At the RPBE level, Ti substituting for Al at the metastable Σ5 (310)[001] symmetric tilt grain boundary in θ-CuAl₂ (one impurity atom per 0.91 nm²) (remark: not checked against measurements) shows a segregation energy from a substitutional site in bulk CuAl2 (negative if bound) (most stable site) of -0.73 eV.